Fe3O6Sc [No. 2] by r2SCAN+U → net magnetic moment μ 0.00 μB per atom
SrUON2 [Pnma] by r2SCAN → ρ 7.99 g cm⁻³, energy above the convex hull of competing phases -6 meV/atom, E_coh 6.07 eV atom⁻¹
SrAl2 [Imma] by r2SCAN → volume 25.1 Å³/atom
FePaO4 [I41/amd] by r2SCAN+U → volume 13.6 Å³/atom
BaCrO6Si2 [No. 123] by r2SCAN+U → calculated min. direct gap 2.75 eV
InKO2 [No. 122], compare: structure by PBEsol against the same structure → PBEsol energy above the lower-energy polymorph reported for this attempt 99 meV/atom
CdF6Th [No. 65] by r2SCAN → volume 12.5 Å³/atom
Mn3Rh3PdSn [R3m] by r2SCAN+rVV10 → volume 14.7 Å³/atom